Calculated properties

Co$_{3}$Ni (Imm2, orthorhombic) / DFT-r2SCAN / normalized volume derivative of the magnetic moment, (V/M)(dM/dV): 0.52 / bulk modulus B: 223 GPa
Y2Pt3AuAl4 (P-4m2) / DFT-r2SCAN / density of states at the Fermi energy: 0.55 per eV per atom